Calculated properties

Formula & Symmetry & Case & Method & Remark & Result \\
\hline
Nb$_8$Ni(100) surface & I4/mmm, tetragonal & 19.1-Å-thick slab & r2SCAN+rVV10 & - & density of states within about 0.2 eV of the Fermi energy 1.015 states/eV per atom \\
Cs2CoSiO4 & Cmc21 & - & PBEsol+DMFT & - & largest paramagnetic-state d-shell local moment at long times 2.878 μB; largest unscreened (instantaneous) d-shell local moment 2.904 μB \\
VNiGa & P-6m2 & Pb substituting for Ga, 1 in 12 & r²SCAN & - & density of states within about 0.4 eV of the Fermi energy 0.971 states/eV per atom \\
CsK$_2$OsO$_4$ & I-4m2, tetragonal & osmium-site iridium (IrOs), 1/4 substitution & GGA-PBEsol & - & degree of spin polarisation around E$_F$ 48.86 % \\
InAl$_3$PAs$_3$(11-20) surface & P3m1, trigonal & 4.0-Å-thick slab & HISS & - & ionization potential 6.39 eV \\
sodalite-type Ca$_4$Al$_6$O$_{13}$ & - & calcium-site indium (InCa), 1/8 substitution & mTASK & - & calculated maximum gap around the Fermi energy 2.671 eV; calculated HOMO-LUMO gap 1.829 eV \\
Y$_2$Sc$_3$InN$_6$ & Pm, monoclinic & neutral missing scandium atom (VSc) (site 1 of 3), 24-atom simulation cell & MVS & doubtful: the moment doesn't fit the electron count, so bands are partly filled on this k-mesh & total magnetization of the cell 2.594 μB; largest local spin magnetic moment μ$_{spin}$ 0.314 μB \\
Ti$_2$NbGe$_2$ & P4/mbm, tetragonal & - & HSEsol & - & calculated energy band gap 0.00 eV \\
Ta5Nb4Pt & P4/mmm & - & r2SCAN+SOC & doubtful: it includes the strain energy of another functional's geometry & heat of formation -0.15 eV/atom \\
MgZn$_2$S$_3$(100) surface & Cmc2$_1$, orthorhombic & 5.8-Å-thick slab & HSE & - & calculated lowest direct band-gap energy E$_{dir}$ 4.220 eV \\
Ir3Ni & Pmmm & (110) surface, 8.7 Å film & r²SCAN & - & density of states within about 0.2 eV of the Fermi energy 1.194 states/eV per atom \\
NbW$_3$Se$_8$ & Pmm2, orthorhombic & selenium-site arsenic (AsSe) (site 2 of 4), 1/16 substitution & PET-MAD-S 1.6 (machine-learned potential) & doubtful: it includes the strain energy of another functional's geometry & substitution energy 1.18 eV \\
Ti$_2$WMn$_3$ & P4/mmm, tetragonal & manganese-site iron (FeMn) (8-fold site), dopant: Fe, 16.7% & GGA-PBEsol & doubtful: the average over energy may be far from the value at the Fermi level itself, and can even change the other way & density of states within about 0.4 eV of the Fermi energy 0.614 states/eV per atom \\
BiTeSeCl$_4$ & P-1, triclinic & - & HSE06+D3 & - & density ρ 4.022 g/cm^3; average nearest-neighbor distance 2.607 angstrom; length of lattice vector a 7.248 angstrom; unit cell dimension b 7.456 angstrom; unit cell dimension c 8.779 angstrom; mean interatomic distance between tellurium and its 2 nearest neighbouring atoms 2.483 angstrom \\
NbS$_2$H & - & nanosheet & HSE & - & ionization potential 7.21 eV \\
Sn$_5$Ge$_5$Si$_2$ & P3m1, trigonal & - & r²SCAN & - & length of lattice vector a 4.233 angstrom; unit cell dimension c 21.08 angstrom \\
BaAg2SiSe2Te2 & Fmm2 & (110) surface, 14.5 Å film & PBEsol+SOC & - & ionization potential 4.99 eV \\
NaCrSe$_2$ & R3m, rhombohedral & - & SevenNet-0 (machine-learned potential) & - & lowest ω$_{opt}$(Γ) (< 0 if imaginary) 107.8 cm-1 \\
La$_2$Te$_5$ & P2$_1$/m, monoclinic & tellurium-site selenium (SeTe) (site 5 of 5), 1/20 substitution & rVV10 & doubtful: it relaxed to a cell whose proportions differ from the given one's by over 8% & substitution energy 0.04 eV \\
La2Pd5Pt7Sb2 & Fmm2 & - & rSCAN & doubtful: it includes the strain energy of another functional's geometry & heat of formation -0.56 eV/atom \\
Hf$_2$Zr$_2$S$_7$Se & Cm, monoclinic & nanosheet, 1L nanosheet & rev-vdW-DF2 & - & ionization potential 6.30 eV \\
Cd2Hg2STe3 & Pmm2 & As substituting for Te (site 1 of 3), 1 in 12 & PET-OMat-S (machine-learned potential) & - & substitution energy 0.96 eV \\
Ru$_3$CoAl$_4$(100) surface & I4/mmm, tetragonal & 6.2-Å-thick slab & PBEsol+SOC & - & calculated energy band gap 0.00 eV \\
RbScS2 & - & (11-20) film, about 10 Å thick, with Cs for the outermost Rb & TASK & - & ionization potential 4.02 eV \\
Ra2MgF6 & I4/mmm & neutral Ra vacancy, 45-atom cell, from the pure elements & HSE & doubtful: it includes the strain energy of another functional's geometry & E$_{form}$ 14.53 eV \\
In$_2$Al$_3$PAs$_4$(010) surface & Cm, monoclinic & 8.2-Å-thick slab & GGA-PBEsol & - & electron affinity 4.15 eV \\
Al$_7$P$_2$As$_5$ & Imm2, orthorhombic & arsenic-site antimony (SbAs) (site 3 of 3), 1/10 substitution & DFT-LDA & - & calculated maximum gap around the Fermi energy 1.092 eV; calculated HOMO-LUMO gap 1.092 eV \\
LaAg2Zn2 & - & (100) film, about 8 Å thick (on the ordered crystal's own axes), with Au for the outermost Ag & HSE & - & density of states within about 0.2 eV of the Fermi energy 0.463 states/eV per atom \\
ordered Sn$_{0.75}$Si$_{0.25}$O$_2$ & P3m1, trigonal & - & GGA-PBEsol & - & electron band mass 0.36 m_0 \\
Mn$_2$Fe$_5$Al(100) surface & I4/mmm, tetragonal & 5.8-Å-thick slab & r²SCAN & - & density of states within about 0.2 eV of the Fermi energy 0.709 states/eV per atom; degree of spin polarisation around E$_F$ -47.87 %; largest local spin magnetic moment μ$_{spin}$ 3.843 μB \\
ScRhNiZn & F-43m & neutral Rh-on-Sc antisite, 32-atom cell, from the pure elements & r2SCAN+rVV10 & - & E$_{form}$ 2.16 eV \\
Cu2PS4 & I-42m & Se substituting for P, 1 in 8 & r²SCAN & - & density of states within about 0.4 eV of the Fermi energy 0.682 states/eV per atom \\